According to DFT-r2SCAN, MgFeRh4Ga2 (P4/mmm) has a mean Bader charge on magnesium atoms of 1.61 e, a mean Bader charge on iron atoms of 0.76 e, a mean Bader charge on rhodium atoms of -0.84 e and a mean Bader charge on gallium atoms of 0.50 e.
According to DFT-r2SCAN, Pt6In2H (Fm-3m) has a mean Bader charge on platinum atoms of -0.38 e, a mean Bader charge on indium atoms of 1.13 e and a mean Bader charge on hydrogen atoms of 0.03 e.
At the DFT-r2SCAN level, monoclinic Rh₄La₃Ge₂ (C2/m) shows a mean Bader charge on lanthanum atoms of 1.48 e, a mean Bader charge on rhodium atoms of -0.98 e and a mean Bader charge on germanium atoms of -0.26 e.
At the DFT-r2SCAN level, KAg3Mg4F12 (Im-3) shows a mean Bader charge on potassium atoms of 0.88 e, a mean Bader charge on silver atoms of 0.79 e, a mean Bader charge on magnesium atoms of 1.79 e and a mean Bader charge on fluorine atoms of -0.87 e.
According to DFT-r2SCAN, hexagonal Al₃Pt₂PdZr₃ (P6̄2m) has a mean Bader charge on zirconium atoms of 1.71 e, a mean Bader charge on palladium atoms of -3.16 e, a mean Bader charge on platinum atoms of -3.01 e and a mean Bader charge on aluminum atoms of 1.35 e.
At the DFT-r2SCAN level, trigonal Zn₆MgY₂ (P3̄m1) shows a mean Bader charge on yttrium atoms of 1.56 e, a mean Bader charge on magnesium atoms of 1.44 e and a mean Bader charge on zinc atoms of -0.76 e.
At the DFT-r2SCAN level, orthorhombic Al₂Au₄Zr (Pnma) shows a mean Bader charge on zirconium atoms of 1.75 e, a mean Bader charge on gold atoms of -1.40 e and a mean Bader charge on aluminum atoms of 1.92 e.
At the DFT-r2SCAN level, tetragonal Mg₄Ba₂GeSi₃ (P4̄m2) shows a mean Bader charge on barium atoms of 1.20 e, a mean Bader charge on magnesium atoms of 1.50 e, a mean Bader charge on germanium atoms of -1.47 e and a mean Bader charge on silicon atoms of -2.31 e.